Crystal  Symmetry  Case  observed  Theory  Remark  Result
NbNi$_2$Pt$_6$  C2/m  -  -  MACE-MPA-0 (machine-learned potential)  -  shear modulus (Hill average) 79.90 GPa; Young's modulus (Hill average) 216.0 GPa; Poisson's ratio (Hill average) 0.351; longitudinal speed of sound in a polycrystal 4.517 km/s; transverse speed of sound in a polycrystal 2.161 km/s; elastic Debye temperature 294.1 K
InIrMgZr  F$\bar{4}$3m  (110) facet, 6.9 Å film  -  SCAN+rVV10  -  theoretical band gap 0.00 eV
Zn2SiO4  I-42m  -  Zn2SiO4 (willemite, R-3): Debye temperature 815 K (298 K, calorimetric, effective value from heat capacity at room temperature)  rigid-ion Morse (force field)  -  elastic constant C44 52.47 GPa; Poisson's ratio (Hill average) 0.382; longitudinal speed of sound in a polycrystal 5.928 km/s; transverse speed of sound in a polycrystal 2.587 km/s; elastic Debye temperature 376.6 K
AgAu$_5$  P$\bar{1}$  -  -  LDA  -  theoretical band gap 0.00 eV
Ba$_3$NiO$_5$  I4/mcm  substitutional N impurity at the O site (N$_{O}$) (next to 6 Ba), 1 in 20  -  HSE06  -  density of states within about 0.4 eV of the Fermi level 0.146 states/eV per atom; spin polarisation near the Fermi level -85.74 %; net spin moment of the cell 13 μB; largest spin moment on one atom 2.057 μB
BiIn$_3$Te$_4$  I4/mmm  neutral In-on-Te antisite (In$_{Te}$) (next to 2 Bi and 4 In), 32-atom cell  -  HSE06  -  density of states within about 0.4 eV of the Fermi level 0.361 states/eV per atom
BiO$_2$Sc$_2$  I4/mmm  (101) facet, 7.0 Å film  -  r²SCAN+D3(BJ)-ATM  doubtful: the k-mesh, or the interpolation on it, may be too coarse  work function 3.02 eV
AlAuTi  Cmcm  -  -  SevenNet-0 (machine-learned potential)  -  shear modulus (Hill average) 34.10 GPa; Young's modulus (Hill average) 94.84 GPa; Poisson's ratio (Hill average) 0.391; longitudinal speed of sound in a polycrystal 4.556 km/s; transverse speed of sound in a polycrystal 1.931 km/s; elastic Debye temperature 255.6 K
Pt$_4$S$_3$Se$_5$  Cm  -  -  SevenNet-0 (machine-learned potential)  doubtful: it includes the strain energy of another functional's geometry  formation energy -0.34 eV/atom
Nb2Co  -  (101) film, about 10 Å thick, with Ni for the outermost Co  -  PBEsol  -  density of states within about 0.2 eV of the Fermi level 1.204 states/eV per atom
PtY$_2$Zn$_3$  Pmm2  substitutional In impurity at the Zn site (In$_{Zn}$) (next to 2 Pt and 1 Zn), 1 in 24  -  r²SCAN+rVV10+SOC  -  density of states within about 0.4 eV of the Fermi level 0.586 states/eV per atom
BaGa5  P6/mmm  (10-10) surface, 7.9 Å film  -  r²SCAN  -  mean distance to the nearest neighbour 2.759 Å; distance between the film's outermost nuclei 6.363 Å; shortest distance between two atoms 2.513 Å
Cu3Al  Pmmn  Ge substituting for Cu (site 1 of 2), 1 in 24  -  r²SCAN  -  lattice constant a 4.192 Å; lattice constant b 5.197 Å; lattice constant c 4.478 Å; mean distance from the doped site to its 12 nearest neighbours 2.619 Å; change in volume per atom 1.207 %
Mg$_4$Se$_5$Te$_3$Zn$_4$  P1  -  -  mBJ  -  mean electron effective mass 0.23 m_e
V4AuAsN2  P-6m2  (11-20) surface, 4.5 Å film  -  WC  -  work function 4.19 eV
Au$_3$GeSb  P$\bar{1}$  (100) facet, 8.5 Å film  -  HSEsol  -  work function 4.58 eV
TaTe$_4$  C2/c  substitutional Al impurity at the Ta site (Al$_{Ta}$), 1 in 6  -  HSE06  doubtful: it includes the strain energy of another functional's geometry  substitution energy 1.39 eV
TiTa3Mn8  P3m1  -  -  PBEsol+DMFT  -  largest lasting moment of a d shell in the paramagnet 0.647 μB; largest instantaneous moment of a d shell 2.092 μB
CrCuAl  P4/nmm  Zn substituting for Al, 1 in 8  -  HISS  -  density of states within about 0.4 eV of the Fermi level 0.197 states/eV per atom
Ca2AgN  Cmcm  neutral B interstitial, 32-atom cell  -  r²SCAN  -  largest shift of a host atom 0.740 Å
Cd$_4$S$_5$Sn  I4/mmm  neutral missing Cd atom (v$_{Cd}$) (site 1 of 2), 50-atom cell  -  r²SCAN  -  density of states within about 0.4 eV of the Fermi level 0.104 states/eV per atom
Al$_2$LaPtRh  P4/nmm  (100) facet, 4.3 Å film  -  PBEsol  -  density of states within about 0.2 eV of the Fermi level 0.531 states/eV per atom
InN$_8$Sc$_6$Y  C2/m  neutral missing N atom (v$_{N}$) (next to 5 Sc and 1 Y), 32-atom cell, from the pure elements  -  MACE-MPA-0 (machine-learned potential)  -  formation energy 3.33 eV
IrPt$_4$Sc$_5$  P4/mmm  (101) facet, 12.8 Å film  -  HSE06  -  theoretical band gap 0.00 eV